## hydroxyl-terminated alpha-Al2O3(1-102) with 4.1 terminal and 4.1 bridging OH groups per square nanometer, surface Al atom (bonded to 6 O; 1.5 Å below the surface's top heavy atom; one of 5 alike)
r²SCAN ΔSCF on r²SCAN+rVV10 geometries results
Al 2p3/2 core-level shift with respect to the substrate line: 0.22 eV
initial-state term of ΔEB(Al 2p3/2) relative to the substrate line: -0.08 eV
core-hole screening contribution to the Al 2p3/2 BE shift relative to the substrate signal: 0.30 eV

## bare NiAl(110), surface Al atom (bonded to 8 Ni and 5 Al, and to C of the adsorbate; 2.0 Å below the adsorbate-free surface's top heavy atom) beside reacted CF (split into C (on Al and Ni) and F (on Al)), coverage 1.08 per nm²
PBEsol ΔSCF on r²SCAN+rVV10 geometries results
remark: its lab check passed, but had no case like this; other products may be lower
Al 2p3/2 core-level shift with respect to the substrate line: 0.19 eV

## pristine AlN (10-10) facet, Al atom (in AlCl2; bonded to 2 Cl, and to 2 N and Al of the surface) of reacted AlCl3 (split into AlCl2 (on Al and N) and Cl (on Al)), adsorbed at a surface density of 1.08 × 10¹⁴ per cm²
PBEsol ΔSCF on r²SCAN+rVV10 geometries results
remark: not checked against measurements; other products may be lower
XPS chemical shift of Al 2p3/2 vs. Al bonded to 3 Cl in AlCl3(g): -2.73 eV